At the HISS level, the hexagonal MgLaPd (10-10) surface (P-62m, no. 189) (13.2 Å thin film) (remark: doubtful: it includes the strain energy of another functional's geometry) shows a γ_surf of 1.03 J m⁻². According to hybrid DFT (HSE06), the tetragonal YNiCuSi2 (1 0 0) surface (I-4m2, no. 119) (11.8 Å thin film) (remark: doubtful: it includes the strain energy of another functional's geometry) has a γ_surf of 1.88 J m⁻². At the WC level, the tetragonal Ti3RuZn2 (1 0 1) surface (P4/mmm, no. 123) (8.8 Å thin film) (remark: doubtful: it includes the strain energy of another functional's geometry) shows a γ_surf of 2.34 J m⁻². According to DFT (r2SCAN), the tetragonal ruthenium monoboride (1 1 0) surface (I41md, no. 109) (6.0 Å thin film) has a γ_surf of 2.80 J m⁻². According to DFT (PBEsol), the tetragonal HfPd5Cu2 (1 0 0) surface (I4/mmm, no. 139) (8.0 Å thin film) has a γ_surf of 1.99 J m⁻². According to hybrid DFT (HSE06), the monoclinic ordered FrBr0.4I0.6 (1 1 0) surface (C2/m, no. 12) (10.1 Å thin film) has a γ_surf of 0.17 J m⁻². According to hybrid DFT (HSE06), the (11-20) surface of Ta3MoGa2C2 (P3m1) (6.2 Å film) (remark: doubtful: it includes the strain energy of another functional's geometry) has a γ_surf of 2.71 J m⁻². At the MACE-MPA-0 (machine-learned potential) level, the orthorhombic HfZr5In6 (0 0 1) surface (Immm, no. 71) (13.2 Å thin film) shows a γ_surf of 1.18 J m⁻². At the PET-OMat-S (machine-learned potential) level, the orthorhombic chromium antimony trisulfide (0 0 1) surface (Pnma, no. 62) (6.3 Å thin film) shows a γ_surf of 0.10 J m⁻². According to DFT (r2SCAN), the trigonal Ba2Zn2O2SeTe (11-20) surface (P3m1, no. 156) (8.4 Å thin film) has a γ_surf of 0.43 J m⁻². According to hybrid DFT (HSE06), the hexagonal Sc2ZrAl6 (10-10) surface (P6/mmm, no. 191) (13.3 Å thin film) (remark: doubtful: it includes the strain energy of another functional's geometry) has a γ_surf of 1.31 J m⁻². According to hybrid DFT (HSE06), the (100) surface of SmSF (P4/nmm) (3.9 Å film) (remark: doubtful: it includes the strain energy of another functional's geometry) has a γ_surf of 0.33 J m⁻². At the DFT (PBEsol) level, the monoclinic MgLa2Y (1 0 0) surface (C2/m, no. 12) (7.8 Å thin film) shows a γ_surf of 0.90 J m⁻². According to hybrid DFT (HSE06), the tetragonal HfZr2Ga2 (1 0 0) surface (P4/mbm, no. 127) (10.8 Å thin film) (remark: doubtful: it includes the strain energy of another functional's geometry) has a γ_surf of 2.20 J m⁻². At the EAM (force field) level, the (11-20) surface of Co4PtNi (P6/mmm) (6.0 Å film) shows a γ_surf of 2.11 J m⁻². According to EAM (force field), the rhombohedral TaCo2Ni (0001) surface (R-3m, no. 166) (18.5 Å thin film) has a γ_surf of 2.05 J m⁻². At the SevenNet-l3i5 (machine-learned potential) level, the orthorhombic YIrSn (0 0 1) surface (Pnma, no. 62) (15.9 Å thin film) shows a γ_surf of 0.93 J m⁻². At the r2SCAN+SOC level, the cubic Ca3Ir4Sn4 (0 0 1) surface (I-43m, no. 217) (8.0 Å thin film) (remark: doubtful: it includes the strain energy of another functional's geometry) shows a γ_surf of 1.38 J m⁻². According to r2SCAN+D3(BJ)-ATM, the trigonal In2Ga2PSb3 (11-20) surface (P3m1, no. 156) (4.3 Å thin film) has a γ_surf of 0.48 J m⁻². At the DFT (PBEsol) level, the hexagonal HfCu2 (11-20) surface (P6/mmm, no. 191) (12.7 Å thin film) shows a γ_surf of 2.24 J m⁻². According to r2SCAN+SOC, the rhombohedral MgHf2C (11-20) surface (R-3m, no. 166) (9.8 Å thin film) (remark: doubtful: it includes the strain energy of another functional's geometry) has a γ_surf of 2.20 J m⁻². According to DFT (PBEsol), the tetragonal RuPdGa2 (1 1 0) surface (P4/mmm, no. 123) (10.8 Å thin film) has a γ_surf of 1.52 J m⁻². According to DFT (r2SCAN), the (11-20) surface of BaNi3 (R-3m) (6.1 Å film) has a γ_surf of 1.16 J m⁻². At the SevenNet-l3i5 (machine-learned potential) level, the orthorhombic Ti3MoCo2Si3 (0 1 0) surface (Amm2, no. 38) (5.4 Å thin film) shows a γ_surf of 2.37 J m⁻².